Calculated properties

## non-crystalline HfO2 with 6.7 surface OH groups per square nanometer, reaction O-H* + GaMe3 → O-GaMe2* + CH4 (GaMe3 = trimethylgallium) at a full inhibitor layer of butanethiol (bound by BuSH + OH* → C4H9S* + H2O; 3.3 per nm²), at a gas pressure of 10 Pa, in a 1.19 nm² simulation cell
transition-state theory on ωB97M-V//r2SCAN+rVV10 results
remark: not checked against measurements; one patch of a glass that a learned potential made; with estimated vibrations
common logarithm of the net per-site reaction rate in s⁻¹ at 150 °C, competition from other reactions ignored: -5.7
common logarithm of the net per-site reaction rate in s⁻¹ at 250 °C, competition from other reactions ignored: -5.2
common logarithm of the net per-site reaction rate in s⁻¹ at 350 °C, competition from other reactions ignored: -4.8

## amorphous SiO2 with 4.1 OH per nm², reaction O-[C10H23Si]* + HfCl4 → O-HfCl3* + [C10H23Si]Cl at a full inhibitor layer of (dimethylamino)dimethyl(octyl)silane (bound by SiMe2(nOct)(NMe2) + H* → SiC10H23* + C2H7N; 2.8 per nm²), less one molecule per cell,, 1.45 nm² cell
ωB97M-V//r2SCAN+rVV10 results
remark: not checked against measurements; one patch of a glass that a learned potential made; the reference layer relaxed to a lower form; the slab has a lower form
energy of the adsorbed products relative to the separated reactants: -0.39 eV